r²SCAN+rVV10//rev-vdW-DF2 gives the loss of one I atom from adsorbed CH₃CH₂I to the Rh(111) surface, leaving C₂H₅* and I*, at an iodine precoverage of 5.0 atoms per nm² (1.01 nm² cell) (remark: not checked against measurements; the slab's lower magnetic state isn't used) a reaction energy (each species adsorbed separately) of -0.41 eV.